DFT results

We ran DFT (HSE06) on Mn2FeO3 [I-4m2] (start: HSE06) and found that its band gap of the HSE06 run from which G0W0 starts is 0.87 eV. We ran DFT (HSE06) on Zn2MnO3 [Cc] (start: HSE06) and found that its band gap of the HSE06 run from which G0W0 starts is 1.98 eV.